Computed values

formula, space group, case, functional, remark, result
CdSnAsP, No. 24, Al substitutional on Sn, HSE06 hybrid DFT, -, transition level above valence band (0/-1) 0.03 eV; transition level below conduction band (0/-1) 0.72 eV
ZrIn3, I4/mmm, dilute As solute, r2SCAN meta-GGA, it replaces In; with a chemical potential of -0.13 eV for the replaced atom, heat of solution from its element -0.64 eV
BaTi4O9 (barium titanium oxide), No. 59, "Ti monovacancy, at (0.25, 0.54, 0.69) on a 4e lattice site", r2SCAN with HSE06 band edges, -, transition level above valence band (+2/+1) 0.51 eV; transition level below conduction band (+2/+1) 3.93 eV; transition level above valence band (+1/0) 1.24 eV; transition level below conduction band (+1/0) 3.20 eV; transition level above valence band (0/-1) 1.83 eV; transition level below conduction band (0/-1) 2.60 eV
Dy2Co7B3 (dysprosium cobalt boride), No. 191, "(0001) facet, 3 Co termination above Dy", r2SCAN meta-GGA, -, work function 4.61 eV